Simulation summary

1. Rb3OI in Pm-3m: N12 E_form -1.10 eV per atom